At the HSE level, a neutral vacant Mo site in As2Mo (Cmc2_1, No. 36) (36-atom cell) shows a N(E) within ~0.4 eV of E_F of 0.178 states/eV per atom.
According to HISS, a neutral vacant N site (site 1 of 3) in Mo5N3W (P3m1, No. 156) (36-atom cell) has a N(E) within ~0.4 eV of E_F of 0.433 states/eV per atom.
At the HSE level, a neutral vacant As site (site 2 of 2) in ordered Ta0.25Nb0.75As0.5P0.5 (C2, No. 5) (32-atom cell) shows a N(E) within ~0.4 eV of E_F of 0.258 states/eV per atom.
At the DFT-LDA level, Hf substituting for Sc in ScMnAsO (P4/nmm) (1 in 8) shows a N(E) within ~0.4 eV of E_F of 0.413 states/eV per atom, a spin polarization near the Fermi level of -10.44 % and a max. atomic spin moment m_s of 1.567 μB.
At the GGA-PBEsol level, Se2SiTe3Y6 (C2/m, No. 12) shows a N(E) within ~0.4 eV of E_F of 0.396 states/eV per atom.
According to TM, substitutional Sn on the Zr site (site 3 of 3) in HfN5Zr5 (P-1, No. 2) (1 in 15) has a N(E) within ~0.4 eV of E_F of 0.386 states/eV per atom.
According to r²SCAN, a neutral vacant Mo site (site 2 of 2) in Ir5MgMo4 (P4/mmm, No. 123) (40-atom cell) has a N(E) within ~0.4 eV of E_F of 0.669 states/eV per atom.
At the TPSS level, a neutral vacant Ge site in AgBaGeMg2 (I4mm, No. 107) (25-atom cell) shows a N(E) within ~0.4 eV of E_F of 0.489 states/eV per atom.
At the TASK level, a neutral Al-on-Ru antisite (next to 6 Al and 3 U) in AlRuU (P-62m, No. 189) (27-atom cell) shows a N(E) within ~0.4 eV of E_F of 1.190 states/eV per atom, a spin polarization near the Fermi level of 48.97 %, a total magnetic moment per cell of 21.5 μB and a max. atomic spin moment m_s of 2.418 μB.
According to WC, AsC2SeTi4 (P-6m2, No. 187) has a N(E) within ~0.4 eV of E_F of 0.481 states/eV per atom.
According to GGA-PBEsol, Zr4TiN5 (R-3m) has a N(E) within ~0.4 eV of E_F of 0.347 states/eV per atom.
According to DFT-LDA, a neutral Sb-on-Ag antisite (site 5 of 6) in Ag11CuSn3Sb (Pmm2) (32-atom cell) has a N(E) within ~0.4 eV of E_F of 0.280 states/eV per atom.